Calculated properties

crystal	space group	case	functional	lattice energy from HSE06 with many-body dispersion [kJ/mol]
N3S3Cl3	P21/m	scheme: MBD, parts: molecules	HSE06+MBD (on r2SCAN+D3's structures)	56.8